Calculated properties

With r²SCAN, we obtain for a Ca_i (q = 0) center in Ca3La2 (R-3m, rhombohedral) (periodic cell with 35 atoms) (remark: doubtful: the result may have an error that comes from the set-up or the analysis) a max. displacement of host atoms of 2.938 Å.
With r²SCAN, we obtain for a neutral H interstitial in Sc6In2N (Fm-3m) (36-atom cell) a max. displacement of host atoms of 0.009 Å.
With r²SCAN, we obtain for an O_i (q = 0) center in NaBaNb2O6 (Cmmm, orthorhombic) (periodic cell with 30 atoms) a max. displacement of host atoms of 1.075 Å.
Calculations on a N_i (q = 0) center in SrMg8Zn4 (I4/mmm, tetragonal) (periodic cell with 52 atoms) with r²SCAN yield a max. displacement of host atoms of 0.155 Å.
With r²SCAN, we obtain for an As_Au (q = 0) center in LaAuAs (P3m1, trigonal) (periodic cell with 27 atoms) (remark: doubtful: a reported test of magnetic order or of stability may not show what is said of it) a max. displacement of host atoms of 0.877 Å.
With r²SCAN, we obtain for a Sr_i (q = 0) center in SrRh6Sn3As (P-6m2, hexagonal) (periodic cell with 33 atoms) a max. displacement of host atoms of 1.301 Å.
Calculations on a H_i (q = 0) center in TlMnSbI6 (P312, trigonal) (periodic cell with 27 atoms) with r²SCAN yield a max. displacement of host atoms of 0.703 Å.
With r²SCAN, we obtain for a V_Al (q = 0) center (next to 6 Al and 6 Cu) in Ag2Cu3Al2 (R3m, rhombohedral) (periodic cell with 28 atoms) a max. displacement of host atoms of 0.060 Å.
Calculations on a neutral Ga vacancy (12-fold site) in AgGa4Al3 (P-1) (32-atom cell) with PBEsol (remark: doubtful: the cells may differ in a second way, such as a distortion that only some of them made, so their differences needn't come from the stated change) yield a max. displacement of host atoms of 1.013 Å.
With r²SCAN, we obtain for a neutral Bi vacancy in Ra2ZnBi2 (C2/c) (30-atom cell) a max. displacement of host atoms of 0.388 Å.
With HSE06, we obtain for a H_i (q = 0) center in manganese tungstate (Cmcm, orthorhombic) (periodic cell with 36 atoms) (remark: not the ground state) a max. displacement of host atoms of 0.363 Å.
Calculations on a Sn_i (q = 0) center in SnGe5Se3Te3 (Cm, monoclinic) (periodic cell with 36 atoms) with r²SCAN yield a max. displacement of host atoms of 3.448 Å.
With r²SCAN, we obtain for an Ar_i (q = 0) center in Mg2Pt6B (P4/mmm, tetragonal) (periodic cell with 36 atoms) a max. displacement of host atoms of 0.585 Å.
With r²SCAN, we obtain for a Cu_i (q = 0) center in SrRhO6I (P312, trigonal) (periodic cell with 27 atoms) a max. displacement of host atoms of 0.137 Å.
Calculations on an O_i (q = 0) center in Zn4S3Te (P-4m2, tetragonal) (periodic cell with 32 atoms) with PBEsol yield a max. displacement of host atoms of 0.905 Å.
Calculations on a Cr_i (q = 0) center in W2CrS4Se2 (P3m1, trigonal) (periodic cell with 36 atoms) with r2SCAN+rVV10 yield a max. displacement of host atoms of 0.134 Å.